Calculations on CaNiSi (space group P21/c) with HSE06 yield a calculated electronic band gap of 0.00 eV.
Calculations on ScWF6 (space group R-3) with r2SCAN+U yield a net spin moment of 0.00 μ_B/atom.
With r²SCAN, we obtain for Sr2Pt4As3 (space group I-4m2) an ε″ (interband, 3 eV) of 12 and an ε″ (interband, 5 eV) of 6.0.
Calculations on FrGdPo2 (space group R-3m) with r2SCAN+rVV10 yield a mn* parallel to the (001) plane of 0.53 m_e and a me* along c of 0.76 m_e.
With r²SCAN, we obtain for SrAg2Al2 (space group P4/nmm) a plasma frequency of 5.32 eV, an rms Fermi velocity ⟨v_F²⟩^(1/2) of 7.24 ×10⁵ m/s, a λ × ρ0 of 13.2 ×10⁻¹⁶ Ω m², an ωp,min of 4.40 eV, a maximum Drude plasma frequency of 5.73 eV and a resistivity × MFP along the best axis of 10.9 ×10⁻¹⁶ Ω m².
Calculations on ScHfNi (space group Pnma) with r²SCAN yield an average QTAIM atomic volume of Sc of 12.2 Å³, an average QTAIM atomic volume of Hf of 17.8 Å³ and an average QTAIM atomic volume of Ni of 25.5 Å³.
With r2SCAN+rVV10, we obtain for Cs2YbBrCl3 (space group I4mm) a ΔHf of -2.45 eV atom⁻¹.
With r²SCAN, we obtain for MgPd3B (space group Cm) an unscreened Drude plasma frequency ħω_p of 3.73 eV, a minimum unscreened ħω_p over polarizations of 3.20 eV, a ħω of the lowest plasmon of 14.87 eV, a LSPR quality factor −ε′/ε″ (λ = 633 nm) of 0.21, a solar energy absorption of an opaque layer of 42 % and a daylight transmittance of a 10 nm film of 32 %.
With r²SCAN, we obtain for Mg2AgZn2 (space group C2/c) an ε″ (interband, 3 eV) of 7.7 and an ε″ (interband, 5 eV) of 1.7.
With r2SCAN+rVV10, we obtain for C9H24CoNP2S (space group P-1) a CBM effective mass of 2.10 m_e.
Calculations on gadolinium (space group Cmme) with r²SCAN yield a ΔHf of 0.10 eV atom⁻¹.
With r²SCAN, we obtain for LaRhCuGa2 (space group I-4m2) a DOS at the Fermi level of 0.95 per eV per atom.